Computed values

Compound  Space group  Method  Energy of formation [eV/atom]
La4AsPI4  C2/m  r2SCAN+D3(BJ)  -1.98
ordered Ta0.25Nb0.75B  Cm  N12  -0.97